Nb₃VO₈(100) (P4̄m2) by r²SCAN → surface energy 1.0 J/m2